Computed values

* gaseous RuMe2⁺, quartet, cation of: dimethylruthenium: ωB97X-D3(BJ) Ru-C distance (center to ligand) 1.984 Å, C-Ru-C angle 108 degrees
* gaseous Ru(CO)4(N2)⁺, doublet, cation of: tetracarbonyl(dinitrogen)ruthenium: ωB97X-D3(BJ) Ru-C distance (center to ligand) 1.997 Å, Ru-N distance (center to ligand) 2.286 Å, smallest C-Ru-C angle 90 degrees, largest C-Ru-C angle 173 degrees, C-Ru-N angle 94 degrees
* reactant complex of the gas-phase ligand exchange Ru(EtCp)2 + AlCl3 → Ru(EtCp)Cl + Al(EtCp)Cl2, spin-zero state: ωB97X-D3(BJ) Ru-C distance (bond that the reaction breaks) 2.14 Å, Ru-C Mayer bond order (bond that the reaction breaks) 2.24, Al-Cl distance (bond that the reaction breaks) 2.10 Å, Al-Cl Mayer bond order (bond that the reaction breaks) 1.17, Ru-Cl distance (bond that the reaction forms) 5.03 Å, Ru-Cl Mayer bond order (bond that the reaction forms) 0.00
* gas-phase ligand exchange Ru(C2H5)Cp(CO)2 + AlH(CH3)2 → RuHCp(CO)2 + Al(C2H5)(CH3)2: ωB97X-D3(BJ) Ru-C distance (reacting bond in the first reactant) 2.13 Å, Ru-C Mayer bond order (reacting bond in the first reactant) 0.91, Hirshfeld charge on the Ru in the first reactant 0.33 e, Al-H distance (reacting bond in the second reactant) 1.59 Å, Al-H Mayer bond order (reacting bond in the second reactant) 0.94, Hirshfeld charge on the Al in the second reactant 0.55 e